Calculated properties

HfRu<sub>2</sub>Si<sub>2</sub> (I4/mmm, #139)
functional: PBEsol
enthalpy of formation: -0.76 eV/atom

LuAlO3 (P21/m)
functional: MACE-MPA-0 (machine-learned potential)
enthalpy of formation: -3.51 eV/atom

Zr<sub>2</sub>Co<sub>2</sub>Au (Immm, #71)
functional: PET-OMat-S (machine-learned potential)
enthalpy of formation: -0.39 eV/atom

BaTiS<sub>3</sub> (P4mm, #99)
functional: WC
enthalpy of formation: -1.92 eV/atom

CsScCdBr<sub>6</sub> (P312, #149)
functional: PET-MAD-S 1.6 (machine-learned potential)
enthalpy of formation: -1.82 eV/atom

Ga<sub>4</sub>Al<sub>2</sub>BP<sub>7</sub> (R3m, #160)
functional: HSE06
remark: doubtful: it includes the strain energy of another functional's geometry
enthalpy of formation: -0.45 eV/atom

Na<sub>4</sub>BaAs<sub>2</sub> (R-3m, #166)
functional: PBEsol
enthalpy of formation: -0.58 eV/atom

Sr<sub>2</sub>Zn<sub>4</sub>AlInSi<sub>2</sub> (C2, #5)
functional: r²SCAN+SOC
enthalpy of formation: -0.35 eV/atom